* C10H6N2O2 (space group P-1): r2SCAN+rVV10 ratio of bulk to shear moduli (K/G) 2.30, longitudinal speed of sound 3.82 km/s, transverse speed of sound 2.00 km/s, mean sound speed 2.24 km/s, Debye temperature θD 306 K, minimum lattice thermal conductivity 0.92 W/(m·K)
* SrMgSbI (space group R-3m): r2SCAN+rVV10 ratio of bulk to shear moduli (K/G) 1.72, longitudinal speed of sound 3.09 km/s, transverse speed of sound 1.77 km/s, mean sound speed 1.96 km/s, Debye temperature θD 178 K, minimum lattice thermal conductivity 0.34 W/(m·K)